1. amorphous form of Ga2O3, Ga atom (neighbours O at 1.77, 1.87, 1.88 and 1.89 Å; nearest metal Ga at 2.79 Å; 7.16 Å from the defect) at an O vacancy holding one H (charge 0; as H on metal; the missing O was bonded to 3 Ga; nearest metals Ga at 2.0 Å, Ga at 2.1 Å, Ga at 2.1 Å, Ga at 3.0 Å and Ga at 3.2 Å): LAK on r2SCAN geometries (remark: not checked against measurements; a learned potential made the glass; the isotropic part lacks core polarization; this form is never the stable one in HSE06) isotropic ⁶⁹Ga hyperfine coupling 37.8 MHz, principal ⁶⁹Ga hyperfine value (smallest in size) 35.8 MHz, principal ⁶⁹Ga hyperfine value (middle in size) 36.2 MHz, principal ⁶⁹Ga hyperfine value (largest in size) 41.3 MHz
2. amorphous indium-gallium oxide (3:1 In:Ga), metal with the most spin at an O vacancy (charge +1): LAK on r2SCAN geometries (remark: not checked against measurements; a learned potential made the glass; the isotropic part lacks core polarization; such forms are almost never the stable ones; some sites may ionize in a larger cell) isotropic ⁶⁹Ga hyperfine coupling (mean over 10 sites where that is Ga) 1669 MHz, isotropic ⁶⁹Ga hyperfine coupling (lowest of 10 sites where that is Ga) 1025 MHz, isotropic ⁶⁹Ga hyperfine coupling (highest of 10 sites where that is Ga) 2392 MHz, scatter (1σ) of the isotropic ⁶⁹Ga hyperfine coupling (over 10 sites where that is Ga) 448 MHz
3. amorphous indium-gallium oxide (1:2 In:Ga), Ga atom (neighbours O at 1.87, 1.88 and 1.95 Å; H at 2.19 Å; nearest metal Ga at 2.72 Å; 1.77 Å from the defect) with the most spin in its sphere at an O vacancy holding one H (charge 0; as H on metal; the missing O was bonded to 2 In and 2 Ga; nearest metals Ga at 1.8 Å, In at 2.0 Å, In at 2.3 Å, Ga at 2.5 Å and Ga at 3.7 Å): HSE06 on r2SCAN geometries (remark: not checked against measurements; a learned potential made the glass; it may ionize in a larger cell; this method's Ga and In couplings were 30 to 70% too small in two measured radicals; the isotropic part lacks core polarization; this form is never the stable one in HSE06) isotropic ⁶⁹Ga hyperfine coupling 3888 MHz, principal ⁶⁹Ga hyperfine value (smallest in size) 3812 MHz, principal ⁶⁹Ga hyperfine value (middle in size) 3814 MHz, principal ⁶⁹Ga hyperfine value (largest in size) 4039 MHz
4. amorphous mixed oxide of indium, gallium and zinc in the atomic proportions 1:4:1, metal with the most spin at an O vacancy (charge +1): r²SCAN (remark: not checked against measurements; a learned potential made the glass; this method's Ga and In couplings were 30 to 70% too small in two measured radicals; the isotropic part lacks core polarization; such forms are almost never the stable ones; some sites may ionize in a larger cell) isotropic ⁶⁹Ga hyperfine coupling (mean over 26 sites where that is Ga) 1962 MHz, isotropic ⁶⁹Ga hyperfine coupling (lowest of 26 sites where that is Ga) 929 MHz, isotropic ⁶⁹Ga hyperfine coupling (highest of 26 sites where that is Ga) 3405 MHz, scatter (1σ) of the isotropic ⁶⁹Ga hyperfine coupling (over 26 sites where that is Ga) 708 MHz, isotropic ⁶⁹Ga hyperfine coupling (mean over the 7 sites where it's bonded to 4 O) 2303 MHz